At the r2SCAN level, Rb2Li2SiO4 (P-1) (at 300 K) shows a frequency below which heat is carried (50%) of 46 cm-1 and a frequency below which heat is carried (90%) of 236 cm-1. At the r2SCAN+rVV10 level, Ag₂MnGaSe₄ (I-4, no. 82) (T = 300 K) shows a frequency below which heat is carried (50%) of 23 cm-1 and a frequency below which heat is carried (90%) of 85 cm-1.